First-principles data

When O interstitial in amorphous In-Ga-O (In:Ga = 1:2) (mean over 3 sites with 2 In + 1 Ga around the defect's anion, Fermi level at the conduction band minimum, against ½O2) is calculated with HSE (remark: a learned potential made the glass; not checked against measurements, and a related check on crystals missed), the E_f (q = -2) is -1.45 eV.
When the band of the bend of CH bonded to two C and Ru (the 2nd highest in wavenumber of 6 such; one mode per cell) at the reacting site after the step RuCp2 → Ru(C5H5)* + C5H5* on bare Cu(111) (0.9 nm² cell) is calculated with GGA-PBEsol (remark: not checked against measurements; the product may have lower forms), the integrated IR absorption intensity per cell, polarised along the surface normal is 0.0 km/mol.